{"compound": "zircon-type HfSiO4", "system": "lanthanum–hydrogen complex (La(Hf)–H(i)), charge +1, spin 1/2, about C1 symmetry, nucleus: O with 1 Si at 1.60 Å, 1 Hf at 2.12 Å and 1 La at 2.40 Å, 2.41 Å from the atom with the most spin", "method": "HSE", "remark": "the defect's images may have set the spin's place", "net p spin on the atom (in its PAW sphere) [electrons]": 0.073}
{"compound": "gaseous Ta(CH2SiMe3)Cl4⁺", "system": "doublet, cation of: tetrachloro(trimethylsilylmethyl)tantalum", "method": "ωB97X-D3(BJ)", "remark": "the ion is at best metastable", "Hirshfeld charge on the Ta atom [e]": 0.68, "Hirshfeld charge on the trimethylsilylmethyl ligand [e]": 0.30, "Hirshfeld charge on each Cl atom [e]": 0.01, "Hirshfeld spin population on the Ta atom": 0.12, "Hirshfeld spin population on the trimethylsilylmethyl ligand": 0.76, "lowest Hirshfeld spin population on one Cl atom": 0.01}
{"compound": "decomposition of CoH(PF3)4* to Co(PF3)4* + H* on the Co/Si termination of CoSi(100) in the presence of preadsorbed cobalt (20.5 atoms/nm²)", "system": "1.56 nm² surface supercell", "method": "harmonic transition-state theory on optB88-vdW//rev-vdW-DF2", "remark": "the same calculation in rev-vdW-DF2 missed its lab check on clean surfaces' barriers; may be too fast, as any rise to the separated fragments isn't counted", "log10 of the reaction probability per collision from the gas (300 °C)": 0.0}
{"compound": "bare Ge(100), with buckled dimers (p(2×2))", "system": "band of the rock of CH3 bonded to N (mixed with the rock of CH3 bonded to C; N-C stretch of CH2 bonded to C and N; the higher in wavenumber of 2 such; 6 modes per cell) at the reacting site after the step Hf(NEtMe)4 → Hf(NEtMe)3* + NEtMe*, 1.3 nm² cell", "method": "r2SCAN+rVV10", "remark": "not checked against measurements; the product may have lower forms", "infrared intensity (per cell, field normal to the surface) [km/mol]": 38}
{"compound": "amorphous phase of In-Ga-Zn-O with 1:2:1 cation stoichiometry", "system": "Zn atom (bonded to 5 O; 2.87 Å from the defect) at an O vacancy holding two H (charge +2; as one H on metal and a hydroxyl; the missing O was bonded to 2 Ga and 1 Zn; nearest metals Ga at 1.6 Å, Zn at 2.7 Å, Ga at 2.8 Å, Ga at 2.8 Å and Ga at 3.1 Å)", "method": "r²SCAN", "remark": "not checked against measurements; a learned potential made the glass; without the cell's charged background, about 0.2 eV higher per unit of positive charge; with the core hole its sign may differ", "initial-state Zn 1s binding-energy shift (relative to its element's mean in the defect-free film) [eV]": -0.11, "initial-state Zn 1s binding-energy shift (relative to the same atom without the defect) [eV]": 0.01}
{"compound": "w-AlN with 2.08% As on the anion sublattice", "system": "σ = 0, Al48N47As supercell", "method": "LDA", "static permittivity perpendicular to c (at fixed strain)": 8.30, "static permittivity along c (at fixed strain)": 9.98}
{"compound": "reactant complex of the gas-phase protolysis Mo((CH3)3CN)2Cl2 + N2H4 → Mo((CH3)3CN)2(NH2NH)Cl + HCl", "system": "multiplicity = 1", "method": "ωB97M-V//ωB97X-D3(BJ)", "remark": "not checked against measurements", "enthalpy at 298 K relative to the separated reactants [kJ/mol]": -78.9}
{"compound": "W_i in amorphous Si4O5N2", "system": "charge state +1, averaged over cells", "method": "r2SCAN+rVV10 on r2SCAN geometries", "remark": "not checked against measurements; a learned potential made the glass; an electronic state is unsure", "barrier to migrate 10 Å from its lowest site [eV]": 3.45}
{"compound": "β-Si3N4(0001) with 6.0 NH2/nm² and 6.0 NH/nm²", "system": "band of the C-C stretch of CH3 bonded to C (mixed with the rock of CH3 bonded to C; bend of CH bonded to two C and Ru; one mode per cell) at the reacting site after the step N-H* + Ru(EtCp)(dmpd) → N-Ru(EtCp)* + Hdmpd (dmpd = 2,4-dimethylpentadienyl), 1.5 nm² supercell", "method": "r2SCAN+rVV10", "remark": "such values missed their lab check in r2SCAN+rVV10; the product may have lower forms", "harmonic wavenumber [cm-1]": 985, "harmonic wavenumber with D in place of H [cm-1]": 767}
{"compound": "cubic Sc2O3", "space_group": "#206", "system": "cerium incorporated on the scandium sublattice (Ce(Sc)), 8a site, CN = 6 (O), d_avg = 2.12 Å", "method": "HSE", "remark": "not checked against measurements", "zero phonon line (hole capture at charge 0) [eV]": 3.34, "relaxation energy (hole capture at charge 0) [eV]": 1.28, "mean phonon energy (hole capture at charge 0) [meV]": 72, "lower bound on the Huang Rhys factor (hole capture at charge 0)": 17.7, "classical barrier to nonradiative capture (hole capture at charge 0) [eV]": 0.83, "emission peak if radiative (hole capture at charge 0) [eV]": 2.06}
{"compound": "aqueous SiH(SiH3)F-H + HF2⁻ reaction (Si-H cleavage, Si cluster model)", "system": "3 additional explicit water molecules, 1 M etchant, associative mechanism", "method": "r2SCAN-D4/SMD//B3LYP-D4", "remark": "this method missed its lab check", "Gibbs energy of the reactant complex relative to the separated reactants (25 °C) [kJ/mol]": 22.6, "Gibbs energy of the intermediate relative to the separated reactants (adduct, 25 °C) [kJ/mol]": 9.0, "Gibbs energy of the second transition state relative to the separated reactants (Si-O forms, Si-H breaks and H transfer, 25 °C) [kJ/mol]": 39.1, "Gibbs energy of the product complex relative to the separated reactants (25 °C) [kJ/mol]": -92.8}
{"compound": "gas-phase reaction SiHCl3 + Si(CH3)3(N(CH3)2) → SiCl3N(CH3)2 + SiH(CH3)3", "method": "CCSD(T)//ωB97X-D3(BJ)", "remark": "not checked against measurements", "reaction enthalpy at 298 K [kJ/mol]": -19.0}
{"compound": "HfSe2/In2Te3 heterobilayer with polar α-In2Se3-type In2Te3", "system": "cells: 2×2 on √3×√3, twist: 30°, polar layer: strained to match, dipole away from HfSe2, sixfold side at the interface", "method": "rev-vdW-DF2", "remark": "not checked against measurements", "valence band offset (HfSe2's edge minus the polar layer's) [eV]": 0.011, "valence band edge of HfSe2 relative to the vacuum below the polar layer [eV]": -4.738, "conduction band offset (HfSe2's edge minus the polar layer's) [eV]": -0.143, "conduction band edge of HfSe2 relative to the vacuum below the polar layer [eV]": -4.260}
{"compound": "8-formula-unit SrTiO3 perovskite supercell with 4 Ba substituted for Sr", "system": "one quasi-random cell, (110) film clamped to the lattice of SrRuO3, space group Ama2, pseudocubic axes a ≤ b", "method": "r2SCAN+rVV10", "remark": "not checked against measurements; functionals give different space groups; for one orientation of the dopants; omits the quantum motion that keeps real SrTiO3 non-polar; includes local shifts around the defects", "mean polar displacement of Ti along a [Å]": 0.082, "mean polar displacement of Ti along b [Å]": 0.082, "mean polar displacement of Ti along c [Å]": 0.000}
{"compound": "quartz (SiO2)", "space_group": "#154", "system": "boron–sulfur complex (B(Si)–S(O)), charge 0, spin 1/2, about C1 symmetry, nucleus: S with 1 Si at 2.09 Å, part of the defect and with the most spin", "method": "PBEsol on HSE06 geometries", "remark": "the isotropic part lacks core polarization", "isotropic ³³S hyperfine coupling a [MHz]": 11.2, "axial ³³S hyperfine coupling b (A∥ = a + 2b) [MHz]": 78.6}
{"compound": "anatase TiO2(001) hydroxylated to 4.7 terminal OH groups/nm²", "system": "O atom (bonded to C and Hf) of intact adsorbed Hf(OMe)4, at a coverage of 0.78/nm²", "method": "r2SCAN+rVV10", "remark": "the real surface's full reconstruction is left out", "bond length O-C [Å]": 1.40, "bond length O-Hf [Å]": 1.92, "height above the adsorbate-free surface's top heavy atom [Å]": 2.1}
{"compound": "alpha-Al2O3", "space_group": "R-3c", "system": "Hg on Al's site, charge 0, spin 1/2, about C1 symmetry, nucleus: O with 3 Al at 1.82 to 1.94 Å and 1 Hg at 2.08 Å, 3.0 Å from the atom with the most spin", "method": "HSE", "principal ¹⁷O hyperfine value (smallest in size) [MHz]": 3.72, "principal ¹⁷O hyperfine value (middle in size) [MHz]": 3.79, "principal ¹⁷O hyperfine value (largest in size) [MHz]": -43.6, "core-polarization part of the isotropic ¹⁷O hyperfine coupling [MHz]": 12.9}
{"compound": "F-43m GaAs with [Hf_Ga] = 1.4×10²¹ cm⁻³ (6.25% of Ga sites)", "system": "periodically repeated neutral dopants, lattice constants fixed at the undoped r2SCAN values, no SOC", "method": "LAK on r2SCAN geometries", "remark": "not checked against measurements", "shift of the valence band edge on doping (aligned at the host's cores) [eV]": -0.209, "spectral weight kept by the valence band edge [%]": 90, "share of the valence band edge on Hf [%]": 5.5, "spin splitting of the valence band edge (minority minus majority) [eV]": 0.015, "shift of the conduction band edge on doping (aligned at the host's cores) [eV]": 0.109, "spectral weight kept by the conduction band edge [%]": 89}
{"compound": "the gas-phase ion-pair formation e⁻ + MoOCl(NEtMe) → MoO(NEtMe)⁺ + Cl⁻ + e⁻", "method": "CCSD(T)//ωB97X-D3(BJ)", "remark": "not checked against measurements; some of this molecule's thresholds have a large triples correction; a ground state's spin is unsure", "thermochemical threshold energy at 0 K [eV]": 8.05}
{"compound": "reaction AlH3(N(CH3)3)* → AlH3* + N(CH3)3* on Al/Sc-terminated Al3Sc(111) precovered with 6.9 Cl per nm²", "system": "1.16 nm² surface supercell", "method": "harmonic transition-state theory on RPBE//rev-vdW-DF2", "remark": "an adsorbed state may be short-lived; it may split as it lands; only an estimate, as no saddle converged; may be too fast, as any rise to the separated fragments isn't counted", "log10 of the forward rate constant in s⁻¹ (200 °C)": 10.7, "log10 of the forward rate constant in s⁻¹ (300 °C)": 11.2, "log10 of the forward rate constant in s⁻¹ (400 °C)": 11.6}
{"compound": "thermal ALD of MoSi2 on Mo/Si-terminated tetragonal MoSi2(110) from Mo((CH3)3CN)2(N(CH3)2)2, then SiH3Cl", "system": "doses: 10 Pa for 2 s then 100 Pa for 10 s, with 5 s purges", "method": "a mean-field microkinetic model on r2SCAN+rVV10//rev-vdW-DF2 (worse than guessing on published processes)", "remark": "this model missed its lab check; growth from the precursor alone may be false; the model has no sink for the precursor's carbon, so any that stays limits growth; saturation is unsure, as dense layers rebuild the surface; no growth of MoSi2, with solid Si3N4 favoured; that may be false, as this functional puts deposition too far uphill", "net Mo growth per cycle (400 °C) [atoms/nm²]": 0.00, "net Si growth per cycle (400 °C) [atoms/nm²]": 0.00}
{"compound": "cubic RuSi", "space_group": "#221", "system": "under uniaxial strain perpendicular to (110), in-plane lattice parameters fixed", "method": "r²SCAN", "strain energy (at 1.2% tensile strain) [meV/atom]": 2.2, "strain energy (at 3% tensile strain) [meV/atom]": 13.3, "strain energy (at 6% tensile strain) [meV/atom]": 49.9}
{"compound": "amorphous phase of In-Ga-Zn-O with 1:1:2 cation stoichiometry", "system": "O atom (bonded to 2 In and 2 Zn; 3.29 Å from the defect) at an O vacancy (charge 0; the missing O was bonded to 2 In, 1 Ga and 1 Zn; nearest metals Ga at 1.6 Å, In at 1.9 Å, Zn at 2.3 Å, In at 2.7 Å and Ga at 3.0 Å)", "method": "r²SCAN", "remark": "not checked against measurements; a learned potential made the glass; includes a lasting rearrangement of the glass; with the core hole its sign may differ", "initial-state O 1s binding-energy shift (relative to its element's mean in the defect-free film) [eV]": 0.16, "initial-state O 1s binding-energy shift (relative to the same atom without the defect) [eV]": -0.18}
{"compound": "gaseous NbCl5(C2H4)⁻", "system": "doublet, anion of: pentachloro(ethylene)niobium", "method": "ωB97X-D3(BJ)", "shortest Nb-Cl distance (center to ligand) [Å]": 2.323, "longest Nb-Cl distance (center to ligand) [Å]": 2.414, "Nb-C distance (center to ligand) [Å]": 2.775, "smallest C2H4-Nb-Cl angle [degrees]": 79, "largest C2H4-Nb-Cl angle [degrees]": 180, "smallest Cl-Nb-Cl angle [degrees]": 90}
{"compound": "adsorbed Mn monomer on Ag(111) stretched biaxially by 1.5%", "method": "RPBE", "remark": "not checked against measurements", "hopping diffusion barrier in the easiest direction [eV]": 0.041}
{"compound": "nitrogen dangling bond with three Ga neighbours plus an added F atom, near the interface of Si3N4 grown on the polar faces of GaN", "system": "1.0 Å into the GaN from its (000-1) nitrogen-face interface with Si3N4 (interface 2)", "method": "HISS", "remark": "one site in one model; a lower structure may be missing; the passivant doesn't stay bonded at the defect; the defect moves or rebonds away from this site; a nearby site is lower; a lower state of another sort isn't counted; its depth differs with its charge; the same calculation in HSE06 missed its lab check", "transition level above valence band of GaN (0/-1) [eV]": 1.31}
{"compound": "Ru(0001), with a quarter layer of O in hcp hollows (2×2)", "system": "band of the antisymmetric deformation of CH3 bonded to C (mixed with the umbrella of CH3 bonded to C; the lower in wavenumber of 2 such; one mode per cell) at the reacting site after the step ZnEt2 → ZnEt* + Et*, 1.0 nm² cell", "method": "r2SCAN+rVV10", "remark": "the product may have lower forms", "share of the named motion in the band [%]": 47}
{"compound": "orthorhombic Sb2Se3", "space_group": "Pnma", "system": "interstitial Ni", "method": "r2SCAN+rVV10", "distance from the Ni atom to its nearest neighbour, Se (charge +2) [Å]": 2.34, "distance from the Ni atom to its nearest neighbour, Se (charge +1) [Å]": 2.32, "distance from the Ni atom to its nearest neighbour, Se (charge 0) [Å]": 2.29}
{"compound": "gaseous GaMe2(hmds)", "system": "name: (bis(trimethylsilyl)amido)dimethylgallium", "method": "binary-encounter-Bethe (BEB) theory on G0W0 levels//ωB97X-D3(BJ)", "remark": "this method missed its lab check", "peak total electron-impact ionization cross section [Å²]": 38.2}
{"compound": "boron- and lanthanum-codoped wurtzite AlN, with 4.17% and 4.17% of cation sites occupied, respectively", "system": "σ = 0, Al44B2La2N48 SQS (one configuration), lowest path found for P reversal of 48 f.u., no constraint on the path", "method": "HSE06 on r2SCAN+rVV10 geometries", "remark": "not checked against measurements", "switching barrier [meV per formula unit]": 69.2}
{"compound": "diamond cubic Si", "space_group": "Fd-3m", "system": "Ge on Si's site next to interstitial C, net spin 1 μB at charge +1 and 0 μB at charge 0", "method": "DD-r2SCAN", "remark": "such barriers missed their lab check, and real ones can be far lower", "classical capture barrier from the configuration-coordinate curves (electron capture at charge +1) [eV]": 1.34, "Marcus capture barrier (electron capture at charge +1) [eV]": 1.26, "Marcus capture barrier (hole capture at charge 0) [eV]": 0.12}
{"compound": "hexagonal SiC", "space_group": "#186", "system": "substitutional Ge on the Si site at the Si-core 90° Shockley partial in the basal plane, 4H polytype, Burgers vector 1/3⟨1-100⟩, line along ⟨11-20⟩, glide plane (0001), core structure: glide set, with the single-period reconstruction, one defect per 12.3 Å of line", "method": "r²SCAN", "distance from Ge to its nearest atom (at the core, charge 0) [Å]": 1.93, "Löwdin charge of Ge (at the core, charge 0) [e]": 0.56, "distance of its best site from the core's centre (charge 0) [Å]": 1.3, "excess Voronoi volume of its best site in the clean core (charge 0) [%]": 13.2}